Calculated properties

Within PBE0-D3(BJ)/SMD//B3LYP-D4, Ge-Si bond breaking by HF(aq) plus H₃O⁺(aq) in SiGe modeled as a GeH₂(SiH₃)-SiH₃ cluster (3 additional explicit waters, 1 M preassociated etchant, dissociative mechanism) (remark: this method missed its lab check; ωB97M-V's barriers for Ge and SiGe are far above those from measured etch rates) is found to have a Gibbs free energy barrier at 25 °C (largest rise from the reactants or any preceding minimum) of 186.0 kJ/mol and a log10 of the reaction rate per bond in 1/s from the Eyring equation at 25 °C with the preassociated etchant complex at 1 M of -19.8.

Within PBE0-D3(BJ)/SMD//B3LYP-D4, the aqueous cleavage of the Si-O bond of Si(OH)2-O in the ring Si(OH)2O(SiH2O)2 (a cluster model of strained SiO2) by OH⁻ with N(CH3)4⁺ (3 further explicit waters, etchant at 1 mol/L, its parts already together, associative path) (remark: this method missed its lab check) is found to have a Gibbs free energy barrier at 25 °C (largest rise from the reactants or any preceding minimum) of 59.4 kJ/mol and a log10 of the reaction rate per bond in 1/s from the Eyring equation at 25 °C with the preassociated etchant complex at 1 M of 2.4.

Within LC-ωPBE-D3(BJ)/SMD//B3LYP-D4, the splitting of the silicon model compound SiF₃-SiH₂F at the Si-Si bond by the HF₂⁻ anion in water (associative attack at 1 molar etchant, with 3 more water molecules included explicitly) (remark: this method missed its lab check) is found to have a Gibbs free energy barrier at 25 °C (largest rise from the reactants or any preceding minimum) of 72.1 kJ/mol and a lg(k/s⁻¹) per bond from Eyring theory at 25 °C and c(etchant) = 1 mol/L of 0.2.

Within r2SCAN-D4/SMD//B3LYP-D4, the aqueous cleavage of the Si-O bond of Si(CH3)2(OH)-OSi(OH)3 (a cluster model of a low-k organosilicate) by HF2⁻ (3 further explicit waters, etchant at 1 mol/L, an alternative to the lowest path found, direct path with no adduct) (remark: this method missed its lab check) is found to have a Gibbs free energy barrier at 25 °C (largest rise from the reactants or any preceding minimum) of 85.8 kJ/mol.